DFT results

When the reaction B-N + HCl → B-Cl + H-N of one molecule with one B-N bond in amorphous BN with sp² bonding (for cleavage of one 1.45 Å bond selected for a low transition-state energy, where the attacked B has 3 N neighbors and the departing N has 3 B neighbors, with angles of 112° and 115° to the bond at that N) is calculated with r2SCAN+rVV10 (remark: the glass is a bond-switching model), the zero-point correction ΔE$_{ZPE}$ for the intact molecule adjacent to the bond before reaction (vs. isolated molecule and pristine glass) is 0.05 eV.